DFT results

r²SCAN run on HfO2 (monoclinic, P21/c), coherent with the (101) plane of the polar phase at -2% biaxial strain, in its own most stable orientation (remark: not checked against measurements; the monoclinic phase is strongly distorted) finished: shortest pseudocubic lattice parameter = 4.929 Å, intermediate pseudocubic lattice constant = 5.187 Å, longest pseudocubic lattice parameter = 5.493 Å
harmonic transition-state theory on rev-vdW-DF2 run on CH3NH(ads) → CH3N(ads) + H(ads) on Al-terminated Al3Ta(110) (remark: this method missed its lab check on barriers) finished: 200 °C forward rate constant, log10(k/s⁻¹) = 0.7, 300 °C forward rate constant, log10(k/s⁻¹) = 3.0, 400 °C forward rate constant, log10(k/s⁻¹) = 4.7, base-10 logarithm of the per-site reverse rate constant in s⁻¹ at 300 °C and unit coverages = 5.1
HSE06+rVV10 on r²SCAN+rVV10 geometries run on one K atom on free-standing pristine monolayer 1T-TiS2 (remark: not checked against measurements) finished: energy barrier for passing through the monolayer from the landing site = 6.19 eV
PBE0-D3(BJ)/SMD//B3LYP-D4 run on the aqueous cleavage of the Si-Ge bond of SiH2(GeH3)-GeH3 (a cluster model of SiGe) by water (helped by F⁻), 3 further explicit waters, etchant at 1 mol/L, direct path with no adduct (remark: this method missed its lab check; no saddle was found, so a constrained structure stands in for it) finished: G_rel(TS1) for Si-O formation, Si-Ge scission and H transfer (T = 25 °C, separated reactants = 0) = 95.9 kJ mol⁻¹